Formula; Space group; System; Method; Remark; Result; observed
Na2Mn2PAs; P4mm; spins alternating (001) planes; DFT (PBEsol); -; total magnetic moment per atom 0.00 Bohr magnetons per atom; -
Co2Al13Cd; Amm2; -; PET-OMat-S (machine-learned potential); doubtful: it relaxed to a cell whose proportions differ from the given one's by over 8%; cell volume per atom 16.3 Å3/atom; -
PbO; -; sheet; DFT-LDA; -; ionization potential 5.18 eV; -
CsGeI3; Pm-3m; on the lattice of CsSnI3; DFT (PBEsol); -; "average nearest-neighbor distance ⟨d_NN⟩ 3.336 Å; average distance from the Ge site to its 6 nearest neighbors 3.081 Å"; -
SnHfO3; Pm-3m; -; DFT (PBEsol); without LO-TO splitting; highest phonon wavenumber at q = 0 (without LO–TO splitting) 595 cm⁻¹; -
Ta2SiGe; Pmm2; +0.5% uniaxial strain along [010]; DFT (PBE); -; "density of states within about 0.2 eV of the Fermi energy 0.365 states/eV per atom; Fermi velocity averaged over the Fermi surface 6.802 10⁵ m/s"; -
Hf2SeTe3; P3m1; -; r²SCAN+rVV10; doubtful: it includes the strain energy of another functional's geometry; E_form -0.94 eV/atom; -
Zr4In2CN; P-3m1; -; PET-OMat-S (machine-learned potential); -; E_form -0.93 eV/atom; -
Ti2Ge; R-3m; -; DFT (r2SCAN); doubtful: it includes the strain energy of another functional's geometry; E_form -0.15 eV/atom; -
CoFe; R-3m; -; DFT (r2SCAN); -; "density of states within about 0.2 eV of the Fermi energy 0.754 states/eV per atom; Fermi velocity averaged over the Fermi surface 3.559 10⁵ m/s; spin polarization around the Fermi energy -67.44 %; highest spin magnetic moment among all atomic sites 2.745 μ_B"; CoFe (Pm-3m): ordered moment 2.8 μB (for Fe, ordered alloy, approximate, neutron diffraction and magnetization)
Nb3V2CN4; Amm2; +1.5% biaxial strain in the (010) plane; DFT (r2SCAN); -; "a 2.833 Å; b-axis length 2.875 Å; c-axis lattice parameter 25.32 Å; ρ 7.227 g/cc; average nearest-neighbor distance ⟨d_NN⟩ 2.177 Å; minimum first-shell distance around Nb 2.195 Å"; -
WMoO4; Cmmm; -; DFT (PBE); -; E_form -1.87 eV/atom; -
InGa3Al2N6; Pm; -; DFT (r2SCAN); -; cell volume per atom 11.7 Å3/atom; -
NaCuH2S2; C2; -; DFT (r2SCAN); -; lowest zone-centre optic mode frequency (negative when imaginary) 83.18 cm⁻¹; -
α-GaN; -; -; GFN1-xTB (tight binding); -; "G_H 52.91 GPa; isotropic Young's modulus in the Voigt–Reuss–Hill (VRH) scheme 134.4 GPa; elastic stiffness coefficient c11 175.6 GPa; elastic stiffness coefficient c12 64.40 GPa; elastic stiffness coefficient c13 49.36 GPa; elastic stiffness coefficient c33 201.1 GPa"; shear modulus 121 GPa (hexagonal, Voigt average of measured single-crystal stiffnesses), Young's modulus 290 GPa, C11 377 GPa (hexagonal, single crystal), C12 145 GPa (wurtzite, single crystal, bulk), C13 106 GPa (wurtzite, single crystal, bulk), C33 398 GPa (wurtzite, single crystal, bulk)
GeIn3SbS7; P3m1; -; DFT-LDA; -; cell volume per atom 21.1 Å3/atom; -